DFT results

1. hexane adsorbed on α-cristobalite SiO2(101) with 4.9 single silanols per nm², intact molecule, surface coverage 0.61 nm^-2: r2SCAN+rVV10 deformation energy of the surface 0.02 eV, deformation energy of the adsorbate 0.04 eV, interaction energy of the deformed adsorbate and surface -0.56 eV, nonlocal dispersion term of the adsorption energy -0.37 eV
2. Si2H6 adsorbed on amorphous Al2O3 with 7.2 F per nm², intact molecule, surface coverage 0.90 nm^-2: r2SCAN+rVV10 (remark: one small patch, and a learned potential made the glass; the surface is metastable, as it has a lower form) deformation energy of the surface 0.11 eV, deformation energy of the adsorbate 0.06 eV, interaction energy of the deformed adsorbate and surface -0.76 eV, nonlocal dispersion term of the adsorption energy -0.25 eV
3. adsorbed NH3 on Si(111):F with every surface Si site bearing one F, intact molecule, surface coverage 0.87 nm^-2: r2SCAN+rVV10 (remark: an idealized termination) deformation energy of the surface 0.18 eV, deformation energy of the adsorbate 0.00 eV, interaction energy of the deformed adsorbate and surface -0.60 eV, nonlocal dispersion term of the adsorption energy -0.13 eV, zero-point energy change on adsorption 0.10 eV, highest harmonic wavenumber of the adsorbate 3593 cm-1
4. CoCp(CO)2 adsorbed on hydroxylated monoclinic HfO2(-111), with 2.3 terminal OH, 2.3 bridging OH and 2.3 H2O per nm², coverage 0.76 per nm², intact: r2SCAN+rVV10 deformation energy of the surface 0.15 eV, deformation energy of the adsorbate 0.01 eV, interaction energy of the deformed adsorbate and surface -1.01 eV, nonlocal dispersion term of the adsorption energy -0.46 eV